{"formula": "AlMo₃C₂ MAX phase", "xc": "DFT (PBEsol)", "cell volume per atom [Å^3/atom]": 12.2}
{"formula": "ordered MoS₀.₂₅Se₁.₇₅", "sg": "Pm, no. 6", "case": "+2.4% uniaxial strain along [100], other dimensions held", "xc": "r²SCAN+rVV10", "calculated Eg^dir [eV]": 1.234}
{"formula": "titanium mononitride", "case": "-1% biaxial strain in the (001) plane", "xc": "DFT-LDA", "mean density of states in a window of roughly ±0.2 eV centred on EF [states/eV per atom]": 0.387, "mean Fermi speed [10⁵ m/s]": 7.500, "strain energy [meV/atom]": 5.037, "average in-plane stress (tensile positive) [GPa]": -8.521}
{"formula": "HgAl2S4", "sg": "P-42m", "xc": "DFT (r2SCAN)", "formation energy per atom [eV atom⁻¹]": -0.99}